unsupported (101) nanosheet comprising 6 cationic layers of t-ZrO₂ (P42/nmc), indexed on a 3.6 × 3.6 × 5.2 Å cell, clean, co-doped with 1 Ta for Zr and 1 N for O per 45 Å² cell in the outermost cation layer | r²SCAN on r²SCAN+rVV10 geometries (remark: the same calculation in r2SCAN+rVV10 missed its lab check) | E_seg relative to the middle of the film (negative means favorable) -0.261 eV per Ta